Calculations on the ligand transfer F* + AlH(CH3)2 → H* + AlF(CH3)2, which hands H to a top In atom (originally bonded to 3 O and 3 F) on bixbyite-structure In₂O₃(111) fluorinated to 3.4 F per nm² (1.78 nm² slab cell) with rev-vdW-DF2//r²SCAN+rVV10 (remark: not checked against measurements; the reagent may bind far more strongly at the surface's O) yield an adsorption energy before reaction (negative if bound) of -2.13 eV.

Calculations on an adsorbed Al 6-mer on clean rutile-type TiO₂(110) (lowest-energy structure found, unreacted with the surface) with HSE06+D3(BJ)//r²SCAN+rVV10 (remark: the same calculation in r2SCAN+rVV10 missed its lab check; a much lower form counts as reacted only by a slightly stretched bond; includes a change of depth between the clusters; rests on an intact structure that is metastable against reacting with the surface; the program warned about an electronic state; depends on the slab's thickness) yield a ΔE of fission into supported clusters of size 4 and 2 of -7.97 eV.

With HSE06 hybrid DFT, we obtain for W_Hf-F_O in ordered Hf₀.₅Zr₀.₅O₂ in Pc (polar orthorhombic phase, Hf and Zr in alternate (001) planes, charge +1, spin 1, on the O site with 2 Hf and 1 Zr at a mean 2.11 Å, about C1 symmetry, nucleus: Hf with 7 O at 2.03 to 2.24 Å, 3.42 Å from the atom with the most spin) (remark: hardly checked against measurements for such a metal; the isotropic part lacks core polarization) an A_iso(¹⁷⁷Hf) of 9.25 MHz and a ¹⁷⁷Hf dipolar HFC A_dip (A∥ = A_iso + 2A_dip) of 0.44 MHz.

With GGA-PBEsol, we obtain for the band of the symmetric C-H stretch of CH3 bonded to Si (3 modes per cell) at the reacting site before the step O-SiMe3* + Sn(NMe2)4 → O-Sn(NMe2)3* + SiMe3(NMe2) (earlier: SiMe3(NMe2) binds at O-H and loses NMe2 as HNMe2) on hydroxylated α-cristobalite SiO₂(101) (single silanols, 4.9 OH/nm²) (1.6 nm² per periodic cell) a mean bond length ⟨r⟩ of the stretching bonds of 1.104 Å.

Calculations on Crᵢ-Zn_Si in c-Si (charge +1, spin 3/2, about C3v symmetry, nucleus: Si with 4 Si at 2.36 to 2.40 Å and 1 Cr at 2.87 Å, 2.87 Å from the atom with the most spin, mean of 3 alike) with r²SCAN on HSE06 geometries (remark: may be spin-contaminated) yield a net unpaired spin inside the atomic Voronoi polyhedron of 0.025 electrons.

With PBEsol on rescaled r²SCAN geometries, we obtain for a pair of substitutional molybdenum atoms on the Cu sublattice of Cu in Fm3̄m (supercell of 108 sites, pair distance 2.37 Å, ideal sites 2.53 Å apart, 4 shared host neighbours) (remark: the same calculation in r2SCAN missed its lab check on indium's pairs in Cu and Ag; the interaction reaches far, so further shells and periodic images may matter) a binding energy (positive for attraction) of 1.091 eV.

With r²SCAN on r²SCAN+rVV10 geometries, we obtain for a surface Co atom (bonded to 7 Si, and to P of the adsorbate; 0.2 Å below the adsorbate-free surface's top heavy atom) beside intact adsorbed PCl3 on clean Si-Co-Si trilayer-terminated CoSi₂(111) (adsorbed at an areal density of 0.91/nm²) (remark: at best metastable, as a reacted form is lower) a ground-state Bader charge of Co of -0.74 e and a net Bader charge of the core-ionized cobalt atom, core-hole charge included of -0.53 e.

With r²SCAN+rVV10, we obtain for a single P adatom on monolayer MoTe2 (remark: not checked against measurements) an adsorption energy referenced to the isolated gas-phase atom (negative if bound) of -0.686 eV.

With HSE06 hybrid DFT, we obtain for Hᵢ-Si_B in hexagonal BN (at the measured lattice, charge +1, spin 1/2, about Cs symmetry, nucleus: N with 1 H at 1.03 Å, 2 B at 1.52 Å and 1 Si at 1.80 Å, 1.8 Å from the atom with the most spin) (remark: this charge is never the stable one) an atomic p spin population ρp (PAW sphere) of 0.034 electrons.

Calculations on a Rh_Ti center in rhombohedral TiBaO₃ in R3m with G₀W₀@r²SCAN + r²SCAN relaxation energies (remark: less sure for a partly filled d or f shell; a charge may not be stable; the host's gap is unsure; not converged with the cell's size; not checked against measurements) yield a trap level Et − Ev (0/-) of 1.47 eV.

With DD-PBE0 on HSE06 geometries, we obtain for V_P-Si_Ga in zinc-blende GaP in F4̄3m (charge +1, spin 1/2, about Cs symmetry, nucleus: Ga with 4 P at 2.35 to 2.39 Å, 3.9 Å from the atom with the most spin) (remark: this charge is never the stable one) a net unpaired spin inside the atomic Voronoi polyhedron of 0.020 electrons.

Calculations on the gas-phase ligand exchange RuF5 + AlI3 → RuF4I + AlFI2 with r²SCAN-D4//ωB97X-D3(BJ) (remark: not checked against measurements) yield a ΔHr(T = 298 K) of -141.5 kJ mol⁻¹.

With TASK on r²SCAN geometries, we obtain for AlP:Cd (F-43m, N_Cd = 3.8×10²⁰ cm⁻³, 1.56% of Al sites) (periodic neutral impurities, r2SCAN lattice of the undoped host, spin-orbit coupling neglected) (remark: not checked against measurements; its carriers are neither clearly free nor bound; the valence band edge is ill-defined) a calculated average in-gap impurity band energy relative to the VBM of 0.08 eV, a calculated E_bottom(in-gap impurity band) − EV of 0.05 eV, a calculated upper limit of the impurity-induced band of gap states above the valence band maximum (VBM) of 0.15 eV, a filling fraction of the dopant-induced band in the gap of 68 %, a degree of localisation on Cd of the impurity band in the gap of 8 % and an in-gap IB weight on the NN atoms of Cd of 32 %.

With ωB97M-V//r²SCAN+rVV10, we obtain for the reaction Li* + F* + Htfac(g) → Li(tfac)* + HF(g) (tfac = trifluoroacetylacetonate) at a top Li atom (originally bonded to 5 F) on LiF (100) surface (1.18 nm² slab cell) (remark: not checked against measurements) a ΔE_rxn for the ligand-uptake step of 0.80 eV.

Calculations on *SiF(CH₃)₃ → *Si(CH₃)₃ + *F over Pt(111) with harmonic transition-state theory on RPBE//rev-vdW-DF2 yield a log10 kb (s⁻¹ per site, unit coverages) at 300 °C of 9.0 and a log10 of the reactive sticking coefficient at 300 °C of -22.3.

With RPBE, we obtain for Hf at the coincidence-site-lattice (CSL) interface of Cu(111) and trigonal Ta₂N(0001) with Ta termination (solute coverage 1 atom per 0.72 nm², 13:9 coincidence cell, 13.9° rotation, Ta₂N strained -1.2% and -1.2%) (remark: the same calculation in r2SCAN missed its lab check; an idealized interface, with no sites tried inside the Ta2N; the conductor would break within itself first) a Rice-Wang change in cleavage work per impurity atom (negative when embrittling), impurity left on the Ta₂N side of the cleaved interface of 0.78 eV.

Calculations on layered hexagonal Zn₀.₆₇Mg₀.₃₃O alloyed with Sr (4.17% of the cation sublattice), flat layers imposed (fully relaxed Zn₃₀Mg₁₆Sr₂O₄₈ supercell, one special quasi-random structure) with r²SCAN+rVV10 yield a mean atomic charge of Zn from Bader analysis of 1.29 e, a mean atomic charge of Mg from Bader analysis of 1.74 e, a mean atomic charge of Sr from Bader analysis of 1.50 e and a mean atomic charge of O from Bader analysis of -1.45 e.

With harmonic transition-state theory on rev-vdW-DF2, we obtain for the bond scission step c-[C(CH₃)(SiH)CHCHCHCH]* → c-[C(CH₃)(Si)CHCHCHCH]* + H* on the Sc/Si termination of ScSi(010) (lattice constants c < a < b) (remark: this method missed its lab check on barriers) a 200 °C forward rate constant, log10(k/s⁻¹) of 8.9, a 300 °C forward rate constant, log10(k/s⁻¹) of 9.7, a 400 °C forward rate constant, log10(k/s⁻¹) of 10.3 and a log10 kb (s⁻¹ per site, unit coverages) at 300 °C of 8.1.

Calculations on CH₃C(ads) → CH₃(ads) + C(ads) on mixed-terminated (Si/Ti) Ti₅Si₃(0001) with harmonic transition-state theory on RPBE//rev-vdW-DF2 (remark: the program warned about an electronic state; the barrier may be far too high, as the top wasn't joined to the reactant; no saddle, as the path falls straight to the products) yield a 200 °C forward rate constant, log10(k/s⁻¹) of -3.6, a 300 °C forward rate constant, log10(k/s⁻¹) of -0.9 and a 400 °C forward rate constant, log10(k/s⁻¹) of 1.1.

With r²SCAN-D4//ωB97X-D3(BJ), we obtain for an intermediate of the gas-phase ligand exchange MoOCl3 + Al(N(CH3)2)3 → MoO(N(CH3)2)Cl2 + Al(N(CH3)2)2Cl (doublet, with both the old and the new bonds) (remark: not checked against measurements) a relative enthalpy at 298 K (vs. separated reactants) of -185.9 kJ mol⁻¹.

With rev-vdW-DF2//r²SCAN+rVV10, we obtain for SiH2(NHtBu)2 adsorbed on bare Cu2O(111) (coverage 0.81 per nm², reacted: split into SiC8H21N2 (on Cu and O) and OH (with O from the surface, unbound), 1 Si-H bond opened) (remark: not checked against measurements; other products may be lower) a reactive adsorption energy from the gas (negative if exothermic) of -2.67 eV.

With HSE06 hybrid DFT, we obtain for Sn_Hf-C_O in m-HfO₂ (O site in a shell of 4 Hf, mean radius 2.20 Å, charge states 0 and -1 with net moments of 2 μB and 1 μB respectively, the 0 state being metastable) (remark: one charge is never the lowest (negative U); from an extrapolated curve; such barriers missed their lab check, and real ones can be far lower) a classical barrier to electron trapping by the defect in charge state 0, from configuration-coordinate curves of 1.15 eV.

With PBE0-D3(BJ)/SMD//B3LYP-D4 with 12 explicit outer waters, we obtain for [NiI(H₂O)₅]⁺ + I⁻ ⇌ [NiI₂(H₂O)₄] + H₂O in water (remark: the same calculation in ωB97M-V/SMD missed its lab check; the method's mean absolute error on like measurements is 3.3 log units) a log₁₀ K_bind (25 °C) of -2.2.

Calculations on the reaction HCOOH* → CHOH* + O* on Mo(321) precovered with 5.4 I per nm² (1.11 nm² cell) with harmonic transition-state theory on rev-vdW-DF2 (remark: this method missed its lab check on clean surfaces' barriers; the layer rearranges into a higher form than its reference, and a lower one may exist; any barrier to entering the layer is left out) yield a base-10 logarithm of the reaction probability per incident gas molecule at 300 °C, if not blocked by the layer of -2.1.